According to r²SCAN, Ba₃Si₂As₄ in #15 has a ΔHf of -1.00 eV atom⁻¹.

At the HSE06+D3 level, CdGa₂SnAs₄ in #121 shows a calculated electronic band gap of 0.80 eV.

According to r²SCAN, the Ta₅Ni(1 1 2̄) surface in #12 (without spin polarization) has a surface energy per unit area of 2.61 J m-2.

At the a learned potential, on a structure that the potential relaxed and DFT didn't level, hafnium phosphide in #225 shows an equilibrium volume V0 from ML force field relaxation only (no DFT relaxation) of 17.69 A^3/atom, a MLIP formation energy (MLIP-relaxed structure, no DFT relaxation) of -1.384 eV atom⁻¹ and a machine-learned force field energy above the hull of competing phases (MLFF-optimised geometry, not optimised by DFT) of 59 meV atom⁻¹.

According to r²SCAN, Sc₂TiIr₅B₂ in #127 has a magnetic moment of 0.00 μB/atom.

At the r2SCAN, against HSE06's band edges level, an interstitial Br atom in Sr₂Ga₂O₅ in #61 shows a donor transition level below the conduction band minimum of 2.56 eV, an EA − EV of 2.27 eV and a min(ET − EV, EC − ET) for the deepest defect level of 2.27 eV.

At the RPBE level, the Pd₂B(1 1 0) surface in #58 shows a DFT-RPBE adsorption energy Ead of molecularly adsorbed H₂O of -0.26 eV.

At the r2SCAN+U level, the manganese orthotellurate(0001) surface in #148 shows a surface energy per unit area of 0.89 J m-2.

According to r²SCAN, Pr₃Au₄Si₄ in #71 has a ΔHf of -0.82 eV atom⁻¹.

According to r²SCAN, the In₂TeSe₄(1 0 1) surface in #87 has a surface energy per unit area of 0.31 J m-2.

At the r²SCAN level, the Sm₂Ir₂Ge(1 1 2) surface in #71 shows a work function of 3.41 eV.

At the r²SCAN level, interstitial Ga in Ba4AlSi3 in Pmm2 (remark: with one Si atom pushed out of its site) shows a volume change on inserting one Ga atom of 48.1 Å3.

At the r2SCAN+U level, Sr7Cu16ZnO24 in C2 shows a ΔHf of -1.49 eV atom⁻¹.

According to r²SCAN, the (010) surface of NbPt3 in Pmmn has a surface energy per unit area of 1.95 J m-2.

At the r²SCAN level, the (1-10) surface of Ga2AlAsSe3 in P1 (remark: may be polar) shows a surface energy per unit area of 0.59 J m-2.

At the G0W0 from r2SCAN level, Sr₄Al₆O₁₃ in #217 (start: r²SCAN, carriers: electrons) shows a minimum eigenvalue of the G0W0 electron effective mass tensor of 0.41 mₑ, a G0W0 electron effective mass along the heaviest direction of 0.41 mₑ, an assured conduction-band density of states effective mass in the G0W0 approximation of 0.40 mₑ, an electron complexity factor (G0W0) of 1 and an assured Nv*K* for electrons from one-shot GW of 1.

At the r²SCAN level, Zr₄GaC₃ in #194 shows a density of 6.48 g/cm³, an energy relative to competing phases of -3 meV atom⁻¹, a cohesive energy Ec of 6.99 eV atom⁻¹ and a DOS at the Fermi level of 0.18 per eV per atom.

At the r2SCAN+rVV10 level, Mg₆PdIn₃ in #123 shows a density of 4.76 g/cm³, an energy relative to competing phases of 15 meV atom⁻¹, a cohesive energy Ec of 2.57 eV atom⁻¹ and a DOS at the Fermi level of 0.36 per eV per atom.

At the r²SCAN level, the Sc₄Ir₃Zn(2 1 3) surface in #139 shows a surface energy per unit area of 1.83 J m-2.

At the HSE level, K₂ZnGe₂O₆ in #20 shows a calculated electronic band gap of 4.80 eV.

At the optB86b-vdW level, 3R-tantalum disulfide shows a magnetic moment of 0.00 μB/atom.

According to r2SCAN+rVV10, P4S6 in P21/m has a ΔHf of -0.20 eV atom⁻¹. In the lab, P2S3 (phase not stated) shows a formation enthalpy of -19.2 kcal/mol (relative to white phosphorus).

According to r²SCAN, NiIr₃Si₂ in #115 has a magnetic moment of 0.00 μB/atom.

According to r²SCAN, ordered Zr₂Ge₀.₁₂₅Si₀.₈₇₅ in #97 has a mean atomic volume of 19.5 A^3/atom.

According to r²SCAN, the Mn₂Pd₆Cu(0 0 1) surface in #136 has a work function of 4.63 eV.

According to G0W0 from r2SCAN, K₂SnTe₃ in #2 has a quasi-particle gap from single-shot GW of 1.40 eV.

According to r²SCAN, Mg₃Pt₂Ga in #227 has a modulus of rigidity (G) of 49 GPa and a Young's modulus of 128 GPa.

According to r2SCAN+U, Mg₂NiO₃ in #12 has a modulus of rigidity (G) of 126 GPa and a Young's modulus of 307 GPa.

According to r²SCAN, the Sr₂Cu₃Ge₅(1 0 1) surface in #72 has a surface energy per unit area of 0.74 J m-2.

At the GGA-PBEsol level, the BaOsGa₃(3 1 0) surface in #221 (remark: perhaps lowered by a distortion) shows a surface energy per unit area of 1.20 J m-2.

According to r²SCAN, K₂CuNbS₄ in #70 has a ΔHf of -1.25 eV atom⁻¹.

According to r²SCAN, an interstitial F atom in ZrNbAl₆ in #123 has a binding energy Eb of one inserted F atom of 1.53 eV, a volume change on inserting one F atom of 12.4 Å3 and a change in total magnetic moment of the cell on adding one F atom of 0.00 Bohr magnetons.